Simulation summary

| Crystal | Method | ΔEv (BaZnO2 relative to PbZrO3) [eV] | ΔEc (BaZnO2 relative to PbZrO3) [eV] |
|---|---|---|---|
| trigonal BaZnO2(01-12)/antiferroelectric PbZrO3(001) heterojunction | r2SCAN+rVV10 with HSE06 band edges | -0.50 | -0.06 |